Calculations on Al(acac)(CH3)* → Al(CH3)* + acac* on Pt(111) (acac: acetylacetonate) with rev-vdW-DF2 (remark: DFT didn't follow the whole path) yield an Al-O bond length in the transition state (breaking bond) of 2.65 angstrom, a ν_imag of the transition state (magnitude, slab frozen) of 114 cm^-1, a net atomic Bader charges summed over the adsorbate in the transition state of 1.15 e and a zero-point vibrational energy correction to the forward reaction barrier of -0.08 eV.